First-principles data

Compound & System & Functional & Shortest Ru–C bond length [angstrom] & Longest Ru–C bond length [angstrom] & Perpendicular height above the outermost heavy atom of the adsorbate-free substrate [angstrom] \\
\hline
hydroxylated α-Al2O3(0001), with 15.3 bridging OH per nm² & Ru atom (in a molecule with no bond to the surface; bonded to 7 C) of intact adsorbed tricarbonyl(1,3-cyclohexadiene)ruthenium, coverage 0.73 per nm² & r2SCAN+rVV10 & 1.90 & 2.23 & 3.8 \\